Relaxed structures from a DFT study of the reaction NH* → H* + N* on Mo(321) precovered with 14.4 NH per nm²

They can include metastable forms and reference structures, such as a clean host or a free molecule. Learned potentials proposed many of the starting structures, and made any amorphous part.

A slab (H16Mo66N16), relaxed in rev-vdW-DF2 with the first 30 atoms held:
98
Lattice="9.9571 0 0 -1.9914 11.1768 0 0 0 25" pbc="T T F"
Mo 0 0 6
Mo 7.966 1.863 6
Mo 5.974 3.726 6
Mo 3.983 5.588 6
Mo 1.991 7.451 6
Mo 0 9.314 6
Mo 2.987 0.532 6.841
Mo 0.996 2.395 6.841
Mo 8.961 4.258 6.841
Mo 6.97 6.121 6.841
Mo 4.978 7.983 6.841
Mo 2.987 9.846 6.841
Mo 5.974 1.065 7.683
Mo 3.983 2.927 7.683
Mo 1.991 4.79 7.683
Mo 0 6.653 7.683
Mo 7.966 8.516 7.683
Mo 5.974 10.379 7.683
Mo 8.961 1.597 8.525
Mo 6.97 3.46 8.525
Mo 4.978 5.322 8.525
Mo 2.987 7.185 8.525
Mo 0.996 9.048 8.525
Mo -0.996 10.911 8.525
Mo 3.983 0.266 9.366
Mo 1.991 2.129 9.366
Mo 0 3.992 9.366
Mo 7.966 5.854 9.366
Mo 5.974 7.717 9.366
Mo 3.983 9.58 9.366
Mo 6.951 0.825 10.197
Mo 4.967 2.672 10.168
Mo 2.985 4.535 10.211
Mo 0.983 6.401 10.189
Mo -1.015 8.26 10.19
Mo 6.948 10.136 10.191
Mo -0.01 1.323 11.043
Mo 7.949 3.186 11.041
Mo 5.971 5.071 11.037
Mo 3.977 6.934 11.044
Mo 1.989 8.779 11.039
Mo -0.015 10.637 11.041
Mo 4.979 0.049 11.887
Mo 2.975 1.877 11.898
Mo 0.977 3.753 11.917
Mo -0.992 5.615 11.916
Mo 6.978 7.499 11.908
Mo 4.984 9.359 11.915
Mo 4.061 4.164 12.704
Mo 8.02 0.528 12.81
Mo 6.004 2.466 12.789
Mo 2.073 6.057 12.797
Mo 0.094 7.924 12.804
Mo 8.018 9.805 12.809
Mo 0.968 1.163 13.615
Mo 8.961 3.033 13.621
Mo 7.028 4.912 13.564
Mo 4.97 6.712 13.6
Mo 2.978 8.652 13.609
Mo 0.959 10.438 13.587
N 3.408 5.369 14.236
N 7.2 1.7 14.305
N 1.409 7.298 14.266
N -0.643 9.144 14.266
N 7.31 11.036 14.276
Mo 5.736 0.036 14.487
Mo 3.713 1.818 14.488
Mo 1.788 3.711 14.587
Mo -0.196 5.584 14.634
Mo 7.741 7.434 14.614
Mo 5.733 9.318 14.602
N 2.263 0.483 15.053
N 0.321 2.385 15.102
N 8.274 4.255 15.077
N 6.28 6.06 15.06
N 4.276 7.962 15.071
N 2.292 9.886 15.084
H 7.384 1.819 15.309
H 3.376 5.417 15.265
H 1.369 7.329 15.295
H -0.67 9.217 15.292
H 7.276 11.104 15.304
N 3.215 2.981 15.914
H 7.994 4.079 16.049
N 1.052 4.886 15.999
H 6.053 5.8 16.026
N -0.991 6.76 16.011
H 4.027 7.745 16.044
N 6.939 8.623 15.983
N 4.887 10.564 15.973
H 2.08 0.343 16.052
H 0.071 2.19 16.079
H 2.06 9.649 16.056
H 3.24 3.031 16.938
H 4.555 10.251 16.893
H 1.052 4.865 17.025
H -0.978 6.805 17.036
H 6.921 8.643 17.008
